{"compound": "PdO2", "space_group": "P63mc", "system": "start: r²SCAN", "method": "GW (G0W0@r2SCAN)", "calculated band gap [eV]": 2.08}
{"compound": "Bi2CdSe4", "space_group": "C2/m", "method": "G0W0@r2SCAN (with r2SCAN's spin-orbit coupling added)", "calculated min. direct gap (G0W0, incl. SOC) [eV]": 1.30, "calculated energy difference between the lowest direct and fundamental quasiparticle gaps (G₀W₀ including spin–orbit coupling) [eV]": 0.10}
{"compound": "inverse weberite Fe2F5·2H2O", "method": "r2SCAN+U", "remark": "the magnetic order is undecided", "maximum magnetic moment on an individual atom [μ_B]": 4.08, "μ_0M [T]": 0.00, "ferromagnetic stabilization energy relative to the lowest competing magnetic order [meV per magnetic atom]": -43, "measured": "saturation moment per atom = 0.0631 μB; Fe2F5(H2O)2 (phase not stated): ordered moment = 2.8 μB (for Fe, 30 K, Fe3+, neutron powder diffraction)"}
{"compound": "MgPtO3", "space_group": "R-3", "method": "r2SCAN meta-GGA", "volume per atom [Å³ per atom]": 10.7}
{"compound": "Hf3Zr3N8", "space_group": "R-3m", "method": "r2SCAN+rVV10", "net magnetic moment μ [μ_B/atom]": 0.00}
{"compound": "FeCl3", "space_group": "Fddd", "method": "r2SCAN+U+rVV10", "remark": "the magnetic order is undecided", "net magnetic moment μ [μ_B/atom]": 1.25}
{"compound": "Zr4H3", "space_group": "I41/amd", "method": "r2SCAN meta-GGA", "net magnetic moment μ [μ_B/atom]": 0.00}
{"compound": "LiReO4", "space_group": "P63mc", "method": "r2SCAN meta-GGA", "calculated band gap [eV]": 4.91}
{"compound": "Ta3Ni2C3", "space_group": "I4/mmm", "method": "r2SCAN meta-GGA", "volume per atom [Å³ per atom]": 11.5}
{"compound": "Sr2CuF6", "space_group": "Cmce", "method": "r2SCAN meta-GGA", "remark": "the magnetic order is undecided", "maximum magnetic moment on an individual atom [μ_B]": 0.76, "μ_0M [T]": 0.10, "ferromagnetic stabilization energy relative to the lowest competing magnetic order [meV per magnetic atom]": 0.0}
{"compound": "CsAgF3", "space_group": "I4/mcm", "method": "HSE06 hybrid DFT", "calculated band gap [eV]": 1.98}
{"compound": "KCd2InTe4", "space_group": "I-42m", "method": "DFT (PBE)", "volume per atom [Å³ per atom]": 40.4}
{"compound": "RbMn2RuO6", "space_group": "C2/m", "method": "r2SCAN meta-GGA", "volume per atom [Å³ per atom]": 12.5}
{"compound": "NiSi(BO3)2", "space_group": "R-3", "method": "r2SCAN+U", "bulk modulus [GPa]": 206}
{"compound": "Fe2CrSbO6", "space_group": "P1", "method": "r2SCAN+U", "ΔH_f [eV atom⁻¹]": -1.79}
{"compound": "BiCdO2I", "space_group": "Amm2", "method": "r2SCAN+rVV10", "energy above the convex hull of competing phases [meV/atom]": 10}